Calculated properties

Calculations on AuGaN2Zr4 (#187) with OFR2 yield an electronic density of states near the Fermi level (within about 0.2 eV) of 0.467 states/eV per atom.